Computed values

AgPdIn2Bi2 (space group F222) by MS0 => volume 22.9 Å³ per atom
AgSnCl3 (space group P1) by SevenNet-l3i5+D3(BJ) (machine-learned potential) => volume 30.5 Å³ per atom
CoWP2 (space group P63/mmc) by r2SCAN => volume 13.1 Å³ per atom
Ti2Ni5Pd (space group I4/mmm) by EAM (force field) => volume 13.1 Å³ per atom
Mg5Se3Te2 (space group Imm2) by PBEsol+D3(BJ) => volume 28.5 Å³ per atom
Au3NbSeTe3 (space group R3m) by r2SCAN => volume 30.1 Å³ per atom
BaTiNb2O8 (space group P-3m1) by HSE06 => volume 17.0 Å³ per atom
InGa3Te3Se (space group P3m1), (0001)-plane biaxial strain: -1.5% by HSE06+D3 => volume 30.1 Å³ per atom